r2SCAN+D3(BJ) predicts that a sheet of BiTeSe4 (P-1) (3 layers) has an energy of cleavage of 0.4 J/m^2.
rVV10 gives a two-dimensional (2D) nanosheet of BiNO₄ (Aem2) (1-layer) an energy of cleavage of 0.3 J/m^2.